First-principles data

Q: What does hybrid DFT (HSE06) give for ClHg2P3 (No. 15)?
A: The theoretical minimum direct energy gap is 2.31 eV.

Q: What does DFT (PBEsol) give for Mg2MnNi2 (No. 139)?
A: The formation energy from the elements is -0.03 eV atom⁻¹.